Task: estimate the optB86b-vdW result for the AbA-BaB-AbA polytype of 3-layer MoSe2 (sites lettered from the bottom, anions in capitals) (remark: not checked against measurements; sensitive to the choice of valence shells).
Answer: interlayer binding energy per van der Waals gap 25.32 meV/Å^2

Q: What does optB86b-vdW give for a vertical heterostructure of one InSe monolayer on one polar α-In2Se3-type Ga2Te3 monolayer (1×1 on 1×1 cells, the polar layer strained to fit, the polar layer's dipole towards InSe, which lies on its fourfold side) (remark: not checked against measurements; rough, as the gap is nearly or fully closed; sensitive to the choice of valence shells)?
A: The interlayer binding energy E_b is 19.57 meV/Å^2 and the vertical distance between the nearest atomic planes of adjacent layers is 3.180 Å.

Q: What does LDA give for a 6-layer stack of WS2 in AbA BcB CaC BcB CaC AbA stacking (sites lettered from the bottom, anions in capitals) (remark: not checked against measurements; the LDA lacks long-range dispersion)?
A: The interlayer binding energy per van der Waals gap is 12.09 meV/Å^2.

Task: estimate the optB86b-vdW result for monolayer HfSe2 on a polar monolayer of CuInP2Se6 (√3×√3 on 1×1 cells, rotated by 30°, the polar layer strained to fit, the polar layer's dipole towards HfSe2, which lies on its side with the Cu) (remark: not checked against measurements; sensitive to the choice of valence shells).
Answer: interlayer binding energy E_b 22.27 meV/Å^2 and vertical distance between the nearest atomic planes of adjacent layers 3.120 Å

Task: estimate the optB86b-vdW result for a MoS2/WS2/MoS2 sandwich structure in the AbA/BcB/CaC configuration (bottom/middle/top) (sites lettered from the bottom, anions in capitals, strained to a common lattice) (remark: not checked against measurements; this method probably binds layers somewhat too strongly).
Answer: interlayer binding energy per van der Waals gap 25.02 meV/Å^2

Task: estimate the r²SCAN+rVV10 result for a bilayer of ZrSSe (Se-Zr-S from the bottom) on HfSe2 sliding from AbC AbC to AbC BcA stacking (sites lettered from the bottom, anions in capitals, strained to a common lattice) (remark: not checked against measurements).
Answer: E_b in AbC AbC stacking 17.68 meV/Å^2, ΔE_slide out of AbC AbC stacking 28.95 meV per unit cell, interlayer sliding barrier per area (AbC AbC start) 2.389 meV/Å^2, sliding barrier out of AbC BcA stacking 4.35 meV per unit cell and theoretical interlayer shear strength, sliding out of AbC AbC stacking 457 MPa

Q: What does optB86b-vdW give for a bilayer of MoSiGeN4 (N-Ge-N-Mo-N-Si-N from the bottom) on MoSiGeN4 (N-Si-N-Mo-N-Ge-N from the bottom) sliding from AbBcBbA BaAcAaB to AbBcBbA CbBaBbC stacking (sites lettered from the bottom, anions in capitals) (remark: not checked against measurements; this method probably binds layers somewhat too strongly)?
A: The interlayer binding energy (in AbBcBbA BaAcAaB stacking) is 27.38 meV/Å², the sliding barrier (out of AbBcBbA BaAcAaB stacking) is 32.66 meV per unit cell, the sliding barrier per area (out of AbBcBbA BaAcAaB stacking) is 4.324 meV/Å² and the sliding barrier (out of AbBcBbA CbBaBbC stacking) is 1.92 meV per unit cell.

Q: What does rev-vdW-DF2 give for two parallel WSi2N4 layers sliding from AbBcBbA BcCaCcB to AbBcBbA CaAbAaC registry (at -2% biaxial strain, sites lettered from the bottom, anions in capitals) (remark: not checked against measurements; this method probably binds layers somewhat too strongly)?
A: The interlayer binding energy E_b is 23.39 meV/Å^2, the sliding energy barrier is 9.84 meV per unit cell and the area-normalised energy barrier to interlayer sliding is 1.399 meV/Å^2.

Task: estimate the optB86b-vdW result for 5-layer WSe2 with AbA BcB AbA BaB AbA stacking (sites lettered from the bottom, anions in capitals) (remark: not checked against measurements; sensitive to the choice of valence shells).
Answer: interlayer binding energy per van der Waals gap 25.13 meV/Å^2

Task: estimate the LDA result for an antiparallel bilayer of CdCl2 on SnSe2 sliding from AbC AcB to AbC BaC stacking (sites lettered from the bottom, anions in capitals, strained to a common lattice) (remark: not checked against measurements; the LDA lacks long-range dispersion).
Answer: interlayer binding energy per unit area for the AbC AcB stacking 8.10 meV/Å^2

Q: What does optB86b-vdW give for a bilayer of GaSe-type GaInS2 (S-Ga-In-S from the bottom) sliding from AbbA BccB to AbbA CaaC stacking (sites lettered from the bottom, anions in capitals) (remark: not checked against measurements; this method probably binds layers somewhat too strongly)?
A: The interlayer binding energy (in AbbA BccB stacking) is 19.26 meV/Å², the sliding barrier (out of AbbA BccB stacking) is 17.98 meV per unit cell, the sliding barrier per area (out of AbbA BccB stacking) is 1.497 meV/Å² and the sliding barrier (out of AbbA CaaC stacking) is 14.05 meV per unit cell.

Task: estimate the rev-vdW-DF2 result for a 3-layer stack of MoSi2N4 in AbBcBbA BcCaCcB CbBaBbC stacking (sites lettered from the bottom, anions in capitals) (remark: not checked against measurements; this method probably binds layers somewhat too strongly).
Answer: interlayer binding energy per van der Waals gap 24.17 meV/Å^2

Q: What does optB86b-vdW give for a vertical heterostructure of one GaSe monolayer on one polar α-In2Se3-type In2Te3 monolayer (2×2 on √3×√3 cells, rotated by 30°, the polar layer strained to fit, the polar layer's dipole towards GaSe, which lies on its fourfold side) (remark: not checked against measurements; sensitive to the choice of valence shells)?
A: The interlayer binding energy E_b is 15.03 meV/Å^2 and the vertical distance between the nearest atomic planes of adjacent layers is 3.560 Å.

Q: What does optB86b-vdW give for an antiparallel bilayer of H-WTe2 sliding from AbA BaB to AbA CbC stacking (sites lettered from the bottom, anions in capitals) (remark: not checked against measurements; sensitive to the choice of valence shells)?
A: The interlayer E_b (AbA BaB) is 26.06 meV/Å^2, the E_barrier for sliding from AbA BaB is 49.63 meV per unit cell, the activation energy per unit area for sliding away from the AbA BaB registry is 4.607 meV/Å^2, the sliding barrier ΔE from the AbA CbC state is 2.09 meV per unit cell and the peak interlayer shear stress on sliding from AbA BaB stacking is 839 MPa.

Task: estimate the rev-vdW-DF2 result for a stack of α-In2Se3-type Ga2Se3 (fourfold side up), α-In2Se3-type Ga2Se3 (fourfold side down) and α-In2Se3-type Ga2Se3 (fourfold side up) (bottom to top) in AcBbA BcCaB CbAaC stacking (sites lettered from the bottom, anions in capitals) (remark: not checked against measurements; sensitive to the choice of valence shells).
Answer: interlayer binding energy per van der Waals gap 16.70 meV/Å^2

Q: What does LDA give for a bilayer of GaSe-type Ga2SSe (S-Ga-Ga-Se from the bottom) on GaSe-type Ga2SSe (Se-Ga-Ga-S from the bottom) sliding from AbbA BaaB to AbbA CbbC stacking (sites lettered from the bottom, anions in capitals) (remark: not checked against measurements; the LDA lacks long-range dispersion)?
A: The interlayer binding energy (in AbbA CbbC stacking) is 8.65 meV/Å².